First-principles data

Formula & Space group & Case & Method & Result \\
\hline
CoFe9Pt2 & No. 12 & - & DFT-PBEsol & lattice constant a 8.185 Å; lattice constant b 5.764 Å; lattice constant c 6.441 Å; density 10.95 g/cm³; mean distance to the nearest neighbour 2.453 Å; β of the conventional cell 108.2 ° \\
Sr2ZrPdO6 & P4/mmm & P4/mmm order with 67% unlike pairs & DFT-r2SCAN & density 5.883 g/cm³; mean distance to the nearest neighbour 2.166 Å \\
Mg2SiSe4 & P-3m1 & - & DFT-PBEsol & hole mass (harmonic mean over directions) 1.671 m_e; shear modulus (Hill average) 21.19 GPa; Young's modulus (Hill average) 55.14 GPa; elastic constant C11 65.10 GPa; elastic constant C12 34.83 GPa \\
Cs2TiBr4I2 & C2/m & on the lattice of Rb2TiBr4I2 & DFT-r2SCAN & calculated smallest direct gap 1.431 eV \\
Fe2Ni3Pd3 & No. 47 & - & DFT (LDA) & density of states within about 0.2 eV of the Fermi level 0.860 states/eV per atom; spin polarisation near the Fermi level -62.15 %; shear modulus (Hill average) 98.02 GPa; Young's modulus (Hill average) 257.7 GPa; largest spin moment on one atom 3.007 μB; magnetocrystalline anisotropy (positive for an easy axis) 0.025 meV/atom \\
ScCu4Cd & F-43m & - & r2SCAN-L & energy of formation -0.22 eV per atom \\
Ba2BiBr & No. 166 & - & DFT-PBEsol & hole mass (harmonic mean over directions) 0.406 m_e; shear modulus (Hill average) 12.45 GPa; Young's modulus (Hill average) 31.39 GPa; elastic constant C11 43.94 GPa; elastic constant C12 15.57 GPa \\
Hf3Mn2Pd & P4/mmm & - & optB88-vdW & density of states within about 0.2 eV of the Fermi level 0.452 states/eV per atom \\
Co3Ni2Pt2Ru & No. 115 & at 4 GPa & WC & net moment 0.77 μB per atom \\
C17H13F3O5S & P-1 & at 2 GPa & r2SCAN+D3(BJ) & lowest optical phonon at the zone centre (negative if imaginary) 31.89 cm⁻¹ \\
Ba2TcSe4 & I4/mmm & - & DFT-r2SCAN & lattice constant a 4.846 Å; lattice constant c 16.77 Å; density 5.805 g/cm³; mean distance to the nearest neighbour 2.733 Å; shortest distance from Tc to its first shell of neighbours 2.423 Å; longest distance from Tc to its first shell of neighbours 2.716 Å \\
TaW2Ga & Ama2 & - & SevenNet-0 (machine-learned potential) & shear modulus (Hill average) 88.13 GPa; Young's modulus (Hill average) 238.8 GPa; Poisson's ratio (Hill average) 0.355; longitudinal speed of sound in a polycrystal 4.951 km/s; transverse speed of sound in a polycrystal 2.348 km/s; elastic Debye temperature 311.7 K \\